DFT results

DFT-PBEsol predicts that the (0001) surface of K2La5In2Te6 in P-3m1 has a surface energy of 0.36 J/m². r2SCAN+rVV10 gives CdBa2O3 in Immm a density of 6.48 g/cm³, an energy above competing phases of 70 meV/atom and a cohesive energy of 4.66 eV/atom.